Calculated properties

[rev-vdW-DF2] Hf(NMe2)4 adsorbed on bare Ag(111), coverage 0.87 per nm², intact: shortest Hf_ads–Ag_surf bond distance = 3.37 angstrom